Simulation summary

Compound; Space group; Case; Method; Remark; Result; lab value
α-Cr2SrO4; -; -; DFT-r2SCAN; -; calculated minimum vertical gap between the valence and conduction bands 2.81 eV; -
WCoSi; P4122; no spin; DFT-r2SCAN; -; cell volume per atom 12.0 Å³/atom; -
NbMn2O3F3; P21, #4; -; a study of an altermagnet's splitting in HSE06 (with r2SCAN+U's k-mesh correction); from a coarse k-mesh; mean altermagnetic spin-splitting energy calculated with the HSE06 hybrid functional 0.063 eV; -
Mn3Cl8; C2/m, #12; -; r2SCAN+rVV10; -; E_f -1.46 eV atom⁻¹; -
Ca2Ba3Cl9; I-4m2, #119; -; r2SCAN+rVV10; -; cell volume per atom 31.0 Å³/atom; -
strontium metatantalate (SrTa2O6); C2/m, #12; -; DFT-PBE; -; E_f -2.99 eV atom⁻¹; -
calcium manganite (CaMnO3); Pnma, #62; -; DFT-r2SCAN; -; "mass per unit volume 4.64 g/cm3; energy relative to the most stable decomposition products 4 meV atom⁻¹; atomisation energy per atom 5.39 eV atom⁻¹"; -
Ba3Ge2O4Te3; R3m, #160; -; r2SCAN+rVV10; -; "mass per unit volume 5.35 g/cm3; energy relative to the most stable decomposition products -20 meV atom⁻¹; atomisation energy per atom 4.85 eV atom⁻¹"; density 5.366 g/cm³ (trigonal, X-ray density)
Ru2V2C; P63/mmc, #194; -; DFT-r2SCAN; -; E_f -0.12 eV atom⁻¹; -
FeLi2N2; Ibam, #72; -; DFT-r2SCAN; -; net spin moment 0.00 μB per atom; -
ScHI; R-3m, #166; -; vdW-DF3-opt2; -; calculated E_g 0.00 eV; -
Fe2La2Na2Cl3; P-3m1, #164; -; DFT-r2SCAN; -; cell volume per atom 23.5 Å³/atom; -